DFT results

Compound & Space group & Method & Result \\
\hline
Y₆C₃S₂ & C2/m & DFT-r2SCAN & mean Bader basin volume (Y) 17.0 Å³; mean Bader basin volume (C) 21.9 Å³; mean Bader basin volume (S) 28.2 Å³ \\
NiP₄O₁₂ & C2/c & r2SCAN+U & mean Bader basin volume (Ni) 7.4 Å³; mean Bader basin volume (P) 2.9 Å³; mean Bader basin volume (O) 15.6 Å³ \\
La2AgGa3Al4 & P-4m2 & DFT-r2SCAN & mean Bader basin volume (La) 23.4 Å³; mean Bader basin volume (Ag) 25.6 Å³; mean Bader basin volume (Ga) 27.2 Å³; mean Bader basin volume (Al) 12.8 Å³ \\
RaPdF4 & Cmc21 & DFT-r2SCAN & mean Bader basin volume (Ra) 27.9 Å³; mean Bader basin volume (Pd) 14.7 Å³; mean Bader basin volume (F) 14.8 Å³ \\
Mg3RhPt2In3 & P-62m & DFT-r2SCAN & mean Bader basin volume (Mg) 6.2 Å³; mean Bader basin volume (Rh) 23.9 Å³; mean Bader basin volume (Pt) 30.9 Å³; mean Bader basin volume (In) 21.0 Å³ \\
C₆H₄F₂O & P2₁2₁2₁ & r2SCAN+rVV10 & mean Bader basin volume (C) 9.9 Å³; mean Bader basin volume (H) 4.9 Å³; mean Bader basin volume (O) 15.0 Å³; mean Bader basin volume (F) 15.7 Å³ \\
LaMgAg₂ & P6₃/mmc & DFT-r2SCAN & mean Bader basin volume (La) 24.7 Å³; mean Bader basin volume (Mg) 9.9 Å³; mean Bader basin volume (Ag) 30.9 Å³ \\
BaPt₃In₄ & P4/mmm & DFT-r2SCAN & mean Bader basin volume (Ba) 25.6 Å³; mean Bader basin volume (Pt) 27.1 Å³; mean Bader basin volume (In) 20.1 Å³ \\
Y₅Si₂Se₂ & Cmce & DFT-r2SCAN & mean Bader basin volume (Y) 17.2 Å³; mean Bader basin volume (Si) 30.0 Å³; mean Bader basin volume (Se) 32.5 Å³ \\
ordered Mg₀.₅Zn₀.₅Te & Pnma & r2SCAN+rVV10 & mean Bader basin volume (Mg) 7.8 Å³; mean Bader basin volume (Zn) 17.4 Å³; mean Bader basin volume (Te) 52.9 Å³ \\
ZrMoSi & Pnma & DFT-r2SCAN & mean Bader basin volume (Zr) 14.2 Å³; mean Bader basin volume (Mo) 17.9 Å³; mean Bader basin volume (Si) 18.5 Å³ \\
Ba₄CoI₂O₁₂ & R3̄m & DFT-r2SCAN & mean Bader basin volume (Ba) 21.7 Å³; mean Bader basin volume (Co) 9.3 Å³; mean Bader basin volume (I) 8.4 Å³; mean Bader basin volume (O) 13.0 Å³ \\
Ru₃Pt₅ & P4/mmm & DFT-r2SCAN & mean Bader basin volume (Ru) 13.0 Å³; mean Bader basin volume (Pt) 15.6 Å³ \\
guanine (C₅H₅N₅O) & P2₁/c & r2SCAN+rVV10 & mean Bader basin volume (C) 6.4 Å³; mean Bader basin volume (H) 3.0 Å³; mean Bader basin volume (O) 17.1 Å³; mean Bader basin volume (N) 14.4 Å³ \\
ordered Ba₁.₅Sr₀.₅In & Pmc2₁ & DFT-r2SCAN & mean Bader basin volume (Ba) 35.6 Å³; mean Bader basin volume (Sr) 27.5 Å³; mean Bader basin volume (In) 62.7 Å³ \\
La2NbIr3Ge4 & P-4m2 & DFT-r2SCAN & mean Bader basin volume (La) 20.7 Å³; mean Bader basin volume (Nb) 16.3 Å³; mean Bader basin volume (Ir) 23.4 Å³; mean Bader basin volume (Ge) 16.5 Å³ \\